First-principles data

With r²SCAN with HSE06 band edges, we obtain for AlCd₂AgS₄ in I4̄2m a p-type Fermi-level pinning energy relative to the valence band maximum of 0.72 eV and an n-type doping limit below the CBM of 0.43 eV.